{"compound": "tetragonal Ca1 O9 Ti4", "space_group": "P4/n", "system": "p-type conduction", "method": "r2SCAN + spin-orbit coupling", "absolute Seebeck coefficient S(T = 300 K) at doping level N = 1e+18 cm⁻³ [uV/K]": 769, "absolute Seebeck coefficient S(T = 300 K) at doping level N = 1e+19 cm⁻³ [uV/K]": 571, "absolute Seebeck coefficient S(T = 300 K) at doping level N = 1e+20 cm⁻³ [uV/K]": 373, "absolute Seebeck coefficient S(T = 300 K) at doping level N = 1e+21 cm⁻³ [uV/K]": 179}
{"compound": "triclinic Cu1 La1 O8 W2", "space_group": "P1̄", "system": "p-type conduction", "method": "r2SCAN + spin-orbit coupling", "remark": "The undoped crystal's own electrons and holes change the coefficient by 10 μV/K or more up to 10¹⁸ per cm³ at 900 K, and the second set's often at heavier doping and lower temperature too. Those values hang on the gap, and on giving electrons and holes the same relaxation time. r2SCAN usually makes a gap too narrow. HSE06 gives these bands a gap of 2.63 eV", "absolute Seebeck coefficient S(T = 300 K) at doping level N = 1e+18 cm⁻³ [uV/K]": 687, "absolute Seebeck coefficient S(T = 300 K) at doping level N = 1e+19 cm⁻³ [uV/K]": 489, "absolute Seebeck coefficient S(T = 300 K) at doping level N = 1e+20 cm⁻³ [uV/K]": 294, "absolute Seebeck coefficient S(T = 300 K) at doping level N = 1e+21 cm⁻³ [uV/K]": 116}
{"compound": "matlockite-type BaClF", "system": "conduction-band electrons", "method": "r2SCAN + spin-orbit coupling", "absolute Seebeck coefficient S(T = 300 K) at doping level N = 1e+18 cm⁻³ [uV/K]": -424, "absolute Seebeck coefficient S(T = 300 K) at doping level N = 1e+19 cm⁻³ [uV/K]": -232, "absolute Seebeck coefficient S(T = 300 K) at doping level N = 1e+20 cm⁻³ [uV/K]": -79}
{"compound": "orthorhombic Ag1 As1 K2", "space_group": "Cmcm", "system": "p-type conduction", "method": "r2SCAN + spin-orbit coupling", "absolute Seebeck coefficient S(T = 300 K) at doping level N = 1e+18 cm⁻³ [uV/K]": 665, "absolute Seebeck coefficient S(T = 300 K) at doping level N = 1e+19 cm⁻³ [uV/K]": 468, "absolute Seebeck coefficient S(T = 300 K) at doping level N = 1e+20 cm⁻³ [uV/K]": 282, "absolute Seebeck coefficient S(T = 300 K) at doping level N = 1e+21 cm⁻³ [uV/K]": 130}
{"compound": "triclinic O8 P2 Sr1 Zr1", "space_group": "P1̄", "system": "conduction-band electrons", "method": "HSE06 + spin-orbit coupling", "remark": "The electrons are so heavy that they may hop rather than move in bands, which the calculation assumes", "absolute Seebeck coefficient S(T = 300 K) at doping level N = 1e+18 cm⁻³ [uV/K]": -721, "absolute Seebeck coefficient S(T = 300 K) at doping level N = 1e+19 cm⁻³ [uV/K]": -523, "absolute Seebeck coefficient S(T = 300 K) at doping level N = 1e+20 cm⁻³ [uV/K]": -325, "absolute Seebeck coefficient S(T = 300 K) at doping level N = 1e+21 cm⁻³ [uV/K]": -138}
{"compound": "monoclinic As1 Cd2 Sb3 Sn2", "space_group": "C2", "system": "p-type conduction", "method": "r2SCAN + spin-orbit coupling", "remark": "The undoped crystal's own electrons and holes change the coefficient by 10 μV/K or more up to 10¹⁹ per cm³ at 300 K, up to 10¹⁹ at 600 K and up to 10²⁰ at 900 K, and the second set's often at heavier doping and lower temperature too. Those values, of which some even have their sign reversed, hang on the gap, and on giving electrons and holes the same relaxation time. r2SCAN usually makes a gap too narrow. HSE06 gives these bands a gap of 0.04 eV", "absolute Seebeck coefficient S(T = 300 K) at doping level N = 1e+18 cm⁻³ [uV/K]": 9, "absolute Seebeck coefficient S(T = 300 K) at doping level N = 1e+19 cm⁻³ [uV/K]": 178, "absolute Seebeck coefficient S(T = 300 K) at doping level N = 1e+20 cm⁻³ [uV/K]": 76, "absolute Seebeck coefficient S(T = 300 K) at doping level N = 1e+21 cm⁻³ [uV/K]": 30}
{"compound": "monoclinic O7 Sn1 Ti3", "space_group": "P2₁/m", "system": "conduction-band electrons", "method": "r2SCAN + spin-orbit coupling", "absolute Seebeck coefficient S(T = 300 K) at doping level N = 1e+18 cm⁻³ [uV/K]": -689, "absolute Seebeck coefficient S(T = 300 K) at doping level N = 1e+19 cm⁻³ [uV/K]": -491, "absolute Seebeck coefficient S(T = 300 K) at doping level N = 1e+20 cm⁻³ [uV/K]": -294, "absolute Seebeck coefficient S(T = 300 K) at doping level N = 1e+21 cm⁻³ [uV/K]": -116}
{"compound": "trigonal O7 Tl4 V2", "space_group": "P3̄m1", "system": "conduction-band electrons", "method": "HSE06 + spin-orbit coupling", "absolute Seebeck coefficient S(T = 300 K) at doping level N = 1e+18 cm⁻³ [uV/K]": -547, "absolute Seebeck coefficient S(T = 300 K) at doping level N = 1e+19 cm⁻³ [uV/K]": -348, "absolute Seebeck coefficient S(T = 300 K) at doping level N = 1e+20 cm⁻³ [uV/K]": -154, "absolute Seebeck coefficient S(T = 300 K) at doping level N = 1e+21 cm⁻³ [uV/K]": -44}
{"compound": "Rb2PbCl6", "space_group": "Fm-3m", "system": "electrons", "method": "HSE06 + spin-orbit coupling", "absolute Seebeck coefficient S(T = 300 K) at doping level N = 1e+18 cm⁻³ [uV/K]": -378, "absolute Seebeck coefficient S(T = 300 K) at doping level N = 1e+19 cm⁻³ [uV/K]": -190, "absolute Seebeck coefficient S(T = 300 K) at doping level N = 1e+20 cm⁻³ [uV/K]": -58}
{"compound": "monoclinic Al2 In1 N3", "space_group": "Cc", "system": "conduction-band electrons", "method": "r2SCAN + spin-orbit coupling", "absolute Seebeck coefficient S(T = 300 K) at doping level N = 1e+18 cm⁻³ [uV/K]": -316, "absolute Seebeck coefficient S(T = 300 K) at doping level N = 1e+19 cm⁻³ [uV/K]": -138, "absolute Seebeck coefficient S(T = 300 K) at doping level N = 1e+20 cm⁻³ [uV/K]": -38}
{"compound": "rhombohedral B2 In1 O6 Sc1", "space_group": "R3̄", "system": "p-type conduction", "method": "HSE06 + spin-orbit coupling", "absolute Seebeck coefficient S(T = 300 K) at doping level N = 1e+18 cm⁻³ [uV/K]": 677, "absolute Seebeck coefficient S(T = 300 K) at doping level N = 1e+19 cm⁻³ [uV/K]": 479, "absolute Seebeck coefficient S(T = 300 K) at doping level N = 1e+20 cm⁻³ [uV/K]": 284, "absolute Seebeck coefficient S(T = 300 K) at doping level N = 1e+21 cm⁻³ [uV/K]": 116}
{"compound": "monoclinic Ag2 Al2 S3 Se1", "space_group": "C2", "system": "p-type conduction", "method": "r2SCAN + spin-orbit coupling", "absolute Seebeck coefficient S(T = 300 K) at doping level N = 1e+18 cm⁻³ [uV/K]": 706, "absolute Seebeck coefficient S(T = 300 K) at doping level N = 1e+19 cm⁻³ [uV/K]": 508, "absolute Seebeck coefficient S(T = 300 K) at doping level N = 1e+20 cm⁻³ [uV/K]": 316, "absolute Seebeck coefficient S(T = 300 K) at doping level N = 1e+21 cm⁻³ [uV/K]": 146}
{"compound": "triclinic Ag8 Se1 Te3", "space_group": "P1", "system": "p-type conduction", "method": "r2SCAN + spin-orbit coupling", "remark": "The undoped crystal's own electrons and holes change the coefficient by 10 μV/K or more up to 10¹⁹ per cm³ at 600 K and up to 10²⁰ at 900 K, and the second set's often at heavier doping and lower temperature too. Those values, of which some even have their sign reversed, hang on the gap, and on giving electrons and holes the same relaxation time. r2SCAN usually makes a gap too narrow. HSE06 gives these bands a gap of 0.56 eV", "absolute Seebeck coefficient S(T = 300 K) at doping level N = 1e+18 cm⁻³ [uV/K]": 555, "absolute Seebeck coefficient S(T = 300 K) at doping level N = 1e+19 cm⁻³ [uV/K]": 367, "absolute Seebeck coefficient S(T = 300 K) at doping level N = 1e+20 cm⁻³ [uV/K]": 177, "absolute Seebeck coefficient S(T = 300 K) at doping level N = 1e+21 cm⁻³ [uV/K]": 35}
{"compound": "tetragonal As4 Ge1 Si1 Zn2", "space_group": "I4̄2m", "system": "conduction-band electrons", "method": "r2SCAN + spin-orbit coupling", "remark": "The undoped crystal's own electrons and holes change the coefficient by 10 μV/K or more up to 10¹⁹ per cm³ at 300 K, up to 10¹⁹ at 600 K and up to 10²⁰ at 900 K, and the second set's often at heavier doping and lower temperature too. Those values hang on the overlap, and on giving electrons and holes the same relaxation time. r2SCAN can close a real gap. HSE06 gives these bands a gap of 0.35 eV", "absolute Seebeck coefficient S(T = 300 K) at doping level N = 1e+18 cm⁻³ [uV/K]": -62, "absolute Seebeck coefficient S(T = 300 K) at doping level N = 1e+19 cm⁻³ [uV/K]": -116, "absolute Seebeck coefficient S(T = 300 K) at doping level N = 1e+20 cm⁻³ [uV/K]": -46}
{"compound": "monoclinic Ag₂CO₃", "system": "p-type conduction", "method": "r2SCAN + spin-orbit coupling", "remark": "The undoped crystal's own electrons and holes change the coefficient by 10 μV/K or more up to 10¹⁸ per cm³ at 600 K and up to 10¹⁹ at 900 K, and the second set's often at heavier doping and lower temperature too. Those values hang on the gap, and on giving electrons and holes the same relaxation time. r2SCAN usually makes a gap too narrow. HSE06 gives these bands a gap of 1.87 eV", "absolute Seebeck coefficient S(T = 300 K) at doping level N = 1e+18 cm⁻³ [uV/K]": 635, "absolute Seebeck coefficient S(T = 300 K) at doping level N = 1e+19 cm⁻³ [uV/K]": 437, "absolute Seebeck coefficient S(T = 300 K) at doping level N = 1e+20 cm⁻³ [uV/K]": 246, "absolute Seebeck coefficient S(T = 300 K) at doping level N = 1e+21 cm⁻³ [uV/K]": 83}
{"compound": "irarsite (IrAsS)", "space_group": "P2₁3", "system": "p-type conduction", "method": "HSE06 + spin-orbit coupling", "absolute Seebeck coefficient S(T = 300 K) at doping level N = 1e+18 cm⁻³ [uV/K]": 560, "absolute Seebeck coefficient S(T = 300 K) at doping level N = 1e+19 cm⁻³ [uV/K]": 363, "absolute Seebeck coefficient S(T = 300 K) at doping level N = 1e+20 cm⁻³ [uV/K]": 176, "absolute Seebeck coefficient S(T = 300 K) at doping level N = 1e+21 cm⁻³ [uV/K]": 69}